{"formula": "Sc3GaAl2N6", "sg": "P-3m1", "xc": "PET-OMAD-S (machine-learned potential)", "elastic constant C44 [GPa]": 107.1, "ν_VRH": 0.258, "longitudinal wave velocity of the polycrystalline aggregate [km s⁻¹]": 9.079, "speed of sound (shear waves, polycrystal) [km s⁻¹]": 5.185, "ΘD (elastic) [K]": 798.5}
{"formula": "NaVNiAs2", "sg": "I-4m2", "xc": "MACE-MPA-0 (machine-learned potential)", "elastic constant C44 [GPa]": 6.30, "ν_VRH": 0.321, "longitudinal wave velocity of the polycrystalline aggregate [km s⁻¹]": 3.173, "speed of sound (shear waves, polycrystal) [km s⁻¹]": 1.629, "ΘD (elastic) [K]": 204.8}
{"formula": "TiCrC2", "sg": "R3m", "xc": "SevenNet-0 (machine-learned potential)", "elastic constant C44 [GPa]": 45.42, "ν_VRH": 0.379, "longitudinal wave velocity of the polycrystalline aggregate [km s⁻¹]": 7.963, "speed of sound (shear waves, polycrystal) [km s⁻¹]": 3.517, "ΘD (elastic) [K]": 561.3}
{"formula": "LiAgIn2S4", "sg": "I-4", "xc": "PET-MAD-S 1.6 (machine-learned potential)", "elastic constant C44 [GPa]": 22.89, "ν_VRH": 0.351, "longitudinal wave velocity of the polycrystalline aggregate [km s⁻¹]": 4.004, "speed of sound (shear waves, polycrystal) [km s⁻¹]": 1.917, "ΘD (elastic) [K]": 223.4}
{"formula": "Hg4SSe2Te", "sg": "P3m1", "xc": "GGA-PBEsol", "elastic constant C44 [GPa]": 11.39, "ν_VRH": 0.375, "longitudinal wave velocity of the polycrystalline aggregate [km s⁻¹]": 2.911, "speed of sound (shear waves, polycrystal) [km s⁻¹]": 1.303, "ΘD (elastic) [K]": 141.9}
{"formula": "TaMoC2", "sg": "R3m", "xc": "SevenNet-0 (machine-learned potential)", "elastic constant C44 [GPa]": 84.89, "ν_VRH": 0.371, "longitudinal wave velocity of the polycrystalline aggregate [km s⁻¹]": 6.261, "speed of sound (shear waves, polycrystal) [km s⁻¹]": 2.837, "ΘD (elastic) [K]": 426.8}
{"formula": "Mo5W4", "sg": "P-3m1", "xc": "PET-MAD-S 1.6 (machine-learned potential)", "elastic constant C44 [GPa]": 98.74, "ν_VRH": 0.297, "longitudinal wave velocity of the polycrystalline aggregate [km s⁻¹]": 4.931, "speed of sound (shear waves, polycrystal) [km s⁻¹]": 2.649, "ΘD (elastic) [K]": 350.2}
{"formula": "PdInSn", "sg": "F-43m", "xc": "HSE03", "elastic constant C44 [GPa]": 30.15, "ν_VRH": 0.344, "longitudinal wave velocity of the polycrystalline aggregate [km s⁻¹]": 3.771, "speed of sound (shear waves, polycrystal) [km s⁻¹]": 1.839, "ΘD (elastic) [K]": 218.8}
{"formula": "YGaSe3", "sg": "P3m1", "xc": "MACE-MPA-0+D3(BJ) (machine-learned potential)", "elastic constant C44 [GPa]": 12.36, "ν_VRH": 0.286}
{"formula": "LaW2Si2C", "sg": "P4/mmm", "xc": "PET-OMAD-S (machine-learned potential)", "elastic constant C44 [GPa]": 79.87, "ν_VRH": 0.273, "longitudinal wave velocity of the polycrystalline aggregate [km s⁻¹]": 5.441, "speed of sound (shear waves, polycrystal) [km s⁻¹]": 3.042, "ΘD (elastic) [K]": 399.3}
{"formula": "ordered InAs0.8Sb0.2", "sg": "I-4m2", "xc": "r²SCAN", "elastic constant C44 [GPa]": 35.32, "ν_VRH": 0.287, "Vickers hardness HV from an empirical formula [GPa]": 4.063, "longitudinal wave velocity of the polycrystalline aggregate [km s⁻¹]": 4.028, "speed of sound (shear waves, polycrystal) [km s⁻¹]": 2.203, "ΘD (elastic) [K]": 235.8}
{"formula": "LiYSSe", "sg": "R3m", "xc": "MACE-MPA-0 (machine-learned potential)", "elastic constant C44 [GPa]": 13.68, "ν_VRH": 0.279, "longitudinal wave velocity of the polycrystalline aggregate [km s⁻¹]": 4.255, "speed of sound (shear waves, polycrystal) [km s⁻¹]": 2.354, "ΘD (elastic) [K]": 279.1}
{"formula": "PdNiGaAl", "sg": "P4mm", "xc": "SevenNet-l3i5 (machine-learned potential)", "remark": "doubtful: it relaxed to a cell whose proportions differ from the given one's by over 8%", "elastic constant C44 [GPa]": 39.09, "ν_VRH": 0.409, "longitudinal wave velocity of the polycrystalline aggregate [km s⁻¹]": 4.716, "speed of sound (shear waves, polycrystal) [km s⁻¹]": 1.854, "ΘD (elastic) [K]": 261.9}
{"formula": "Cs2LiRhCl6", "sg": "P-3m1", "xc": "PET-OMAD-S (machine-learned potential)", "elastic constant C44 [GPa]": 3.24, "ν_VRH": 0.280, "longitudinal wave velocity of the polycrystalline aggregate [km s⁻¹]": 2.454, "speed of sound (shear waves, polycrystal) [km s⁻¹]": 1.356, "ΘD (elastic) [K]": 151.3}
{"formula": "YRhAl5", "sg": "P4/mmm", "xc": "MACE-MPA-0 (machine-learned potential)", "elastic constant C44 [GPa]": 84.00, "ν_VRH": 0.205, "longitudinal wave velocity of the polycrystalline aggregate [km s⁻¹]": 6.905, "speed of sound (shear waves, polycrystal) [km s⁻¹]": 4.207, "ΘD (elastic) [K]": 526.8}
{"formula": "CoPdSn4", "sg": "P4/mmm", "xc": "MACE-MPA-0 (machine-learned potential)", "elastic constant C44 [GPa]": 21.73, "ν_VRH": 0.343, "longitudinal wave velocity of the polycrystalline aggregate [km s⁻¹]": 3.786, "speed of sound (shear waves, polycrystal) [km s⁻¹]": 1.851, "ΘD (elastic) [K]": 221.6}